First-principles data

[hybrid DFT (HSE06)] α-Al2O3 in R-3c, interstitial N, charge +2, spin 1/2, about C1 symmetry, nucleus: Al with 6 O at 1.81 to 2.03 Å, 2.55 Å from the atom with the most spin (remark: a lower, rearranged state exists): ²⁷Al quadrupolar coupling constant = 4.08 MHz, asymmetry parameter η = 0.30, integrated spin magnetization in the atom's Voronoi volume = 0.007 electrons, PAW-sphere s spin population of the atom = 0.003 electrons, net p-electron spin within the atom's projector augmented-wave sphere = 0.004 electrons, Nd↑ − Nd↓ in the atom's PAW sphere = 0.002 electrons
[PBEsol on HSE06 geometries] wurtzite AlN in P63mc, C on Al's site, charge 0, spin 1/2, about Cs symmetry, nucleus: Al with 4 N at 1.87 to 2.00 Å, 3.08 Å from the atom with the most spin, mean of 2 alike (remark: the sign means little, as η is near 1): ²⁷Al quadrupolar coupling constant = 5.25 MHz